According to DFT-r2SCAN, Ni₈Cu₃ (C2/m) has a cell parameter a of 7.829 angstrom, a lattice parameter b of 3.501 angstrom and a lattice constant c of 8.933 angstrom. According to DFT-r2SCAN, GaAl3P2As2 (Amm2) has a cell parameter a of 3.939 angstrom, a lattice parameter b of 7.872 angstrom and a lattice constant c of 11.14 angstrom. According to DFT-r2SCAN, a substitutional Se impurity at the Cl site (4-fold site) in MgH₂OCl₂ (Pnma) (12.5% Se substitution) has a cell parameter a of 9.003 angstrom, a lattice parameter b of 3.537 angstrom, a lattice constant c of 11.57 angstrom, an average of the 2 shortest interatomic distances from the doping site of 2.314 angstrom and a change in average atomic volume of 1.363 %. At the DFT-r2SCAN level, a substitutional Na impurity at the Ba site in Ba₂OsInO₆ (Fm3̄m) (1 out of 6) (remark: not the ground state) shows a cell parameter a of 8.194 angstrom, an average of the 12 shortest interatomic distances from the doping site of 2.913 angstrom and a change in average atomic volume of -1.558 %.